DFT results

formula & case & method & remark & result \\
\hline
polar o-phase (Pca21) Hf$_{0.25}$Zr$_{0.75}$O$_2$ containing uncompensated O vacancies at a site concentration of 6.25% & σ = 0, Zr$_{24}$Hf$_8$O$_{60}$ SQS (one configuration), monodomain, direction 1 = longest axis, direction 3 = +P defined from the fluorite structure & hybrid DFT (HSE06) & not checked against measurements & elastic constant C44 88 GPa; elastic constant C55 85 GPa; elastic constant C66 124 GPa \\
Hf$_{0.5}$Zr$_{0.5}$O$_2$ in the tetragonal P42/nmc phase with 18.8% cerium substitution on the cation sublattice & cell and ions relaxed to zero stress, single Hf$_{13}$Zr$_{13}$Ce$_6$O$_{64}$ SQS cell & r2SCAN+rVV10 & not checked against measurements; the tetragonal cell is distorted, and is tetragonal only on average & Hill bulk modulus 212 GPa; Hill shear modulus 71 GPa \\
Ni single atom on pristine 1H-phase WS$_2$ monolayer, free-standing & - & r2SCAN+rVV10 & this method missed its lab check & binding energy (at its deepest site, against the free atom, positive if bound) 2.99 eV; energy relative to the free atom (at the transition state for passing through) 0.83 eV; energy relative to bulk Ni (at its deepest site) 1.85 eV; energy relative to bulk Ni (at the transition state for passing through) 5.68 eV \\
gaseous SnMe3 & name: trimethyltin & ωB97X-D3(BJ) & - & zero-point energy 2.928 eV \\
appearance of I⁺ from gaseous AsO$_2$I under electron impact (co-products: AsO$_2$ + 2 e⁻) & - & CCSD(T)//ωB97X-D3(BJ) & not checked against measurements & thermochemical threshold energy at 0 K 11.82 eV \\
L12 Al$_3$Sc Σ5 (210)[001] STGB containing Ni substituted for Sc & solute coverage of 0.89 nm⁻² & RPBE & not checked against measurements & segregation energy from the same sort of site in bulk Al3Sc (negative if bound) (most stable site) -1.01 eV \\
α-cristobalite SiO$_2$(101) with 4.9 Q³ silanols/nm² & C atom (in C4H13MoN2; bonded to 3 H and N; 2.5 Å above the adsorbate-free surface's top heavy atom; one of 2 alike) of the adsorbed product of the step O-Mo(NMe2)3* → O-MoH(NMe2)2* + MeN=CH2 (earlier: Mo(NMe2)4 binds at O-H and loses NMe2 as HNMe2), θ = 0.61 nm⁻² & r2SCAN on r2SCAN+rVV10 geometries & not fully relaxed in its magnetic state; the product may have lower forms & Bader charge of C (ground state) 0.34 e; Bader charge of C (with the core hole, counting its charge) -0.78 e; adsorbate's gain of Bader electrons with the core hole (which overstates the charge transfer) 0.11; range of the initial-state C 1s shifts over the like atoms (highest less lowest) 0.12 eV \\
hydrogenated amorphous SiCN with 21 atomic percent hydrogen (simulated as Si$_{46}$N$_{32}$C$_{26}$H$_{28}$) & one CO molecule, one cell's bottleneck, ring composition 9 Si, 4 C, 5 N, center 1.4 Å from the nearest unperturbed host atom, shortest guest–host distance 1.93 Å (O–H) & r2SCAN+rVV10 & not checked against measurements; the glass is a bond-switching model; for the intact gas, which may also react with the glass & barrier to permeation (highest point of the easiest path through the glass, relative to the free gas) 2.09 eV; barrier to diffusion (highest point of the easiest path through the glass, relative to the lowest site) 1.99 eV; zero-point correction to the barrier to permeation 0.06 eV \\